orthorhombic Li4S4Sn (I222, #23) by r2SCAN → theoretical density 2.48 g/cm³, cohesive energy (E_coh) 3.58 eV atom⁻¹; vs experimental value: Li4S4Sn (orthorhombic, Pnma): density 2.6 g/cm³ (100 K, X-ray density)
Na2Ca3Sb4 (P21/c) by HSE06 → computed band gap 1.04 eV
hexagonal Hf2S2Ti3 (P6_3/mmc, #194) by r2SCAN → volume 17.8 Å³ per atom
monoclinic Bi3Na3O8 (Pm, #6) by r2SCAN+D3 → volume 13.9 Å³ per atom
orthorhombic PtRhTa (Pnma, #62) by r2SCAN → computed band gap 0.00 eV
orthorhombic CdF6Pb2 (Immm, #71) by PBE0 → volume 16.0 Å³ per atom
alpha-MoSi2 (I4/mmm, #139), (1 1 0) surface by r2SCAN → γ_surf 2.30 J m⁻²
orthorhombic HfSiTa (Pnma, #62) by r2SCAN → elastic bulk modulus 179 GPa, elastic shear modulus 103 GPa, elastic modulus (E) 260 GPa